Computed values

gallium(III) arsenide, V$_\text{As}$–Si$_\text{Ga}$ pair, total spin moment of 0 μB in the +2 charge state and 1 μB in the +1 charge state, with a metastable structure in the +2 charge state
functional: HISS
remark: one charge is never the lowest (negative U); the pair isn't bound at some charges; one vibration describes it poorly; such values missed their lab check
Huang Rhys factor (charge +2, from the geometry of charge +1): 100
effective phonon energy (charge +2, along the +2/+1 configuration coordinate): 12 meV
Huang Rhys factor (charge +1, from the geometry of charge +2): 24
effective phonon energy (charge +1, along the +2/+1 configuration coordinate): 11 meV
emission width at 0 K (electron capture at charge +2): 0.09 eV